{"compound": "tetragonal SrNi4Cu8", "space_group": "I4/mmm, no. 139", "method": "r²SCAN", "magnetic moment [Bohr magnetons per atom]": 0.00}
{"compound": "orthorhombic BaMg2S3", "space_group": "Immm, no. 71", "method": "HSE", "magnetic moment [Bohr magnetons per atom]": 0.00}